SrLa2MnO6 in C2 was studied in r2SCAN+U, where its net magnetic moment μ equals 0.00 μ_B/atom. Ti5W3In2 in Pmmm was studied in DFT-r2SCAN, where its net magnetic moment μ equals 0.01 μ_B/atom. La4B6O15 in I-43d was studied in DFT-HSE06, where its net magnetic moment μ equals 0.00 μ_B/atom. Within DFT-r2SCAN, La8Be7AlGe4Si4 in P63mc (remark: the magnetic order is undecided) is found to have a net magnetic moment μ of 0.16 μ_B/atom. Sr3Ti2ReO9 in P-3m1 was studied in r2SCAN+U, where its net magnetic moment μ equals 0.00 μ_B/atom. Within DFT-PBEsol, FeCo3Ni3B3 in P63mc is found to have a net magnetic moment μ of 0.46 μ_B/atom. Within DFT-r2SCAN, LiB2H7 in C2 is found to have a net magnetic moment μ of 0.00 μ_B/atom. Within DFT-r2SCAN, Ca2TiReO6 in P21/c is found to have a net magnetic moment μ of 0.00 μ_B/atom.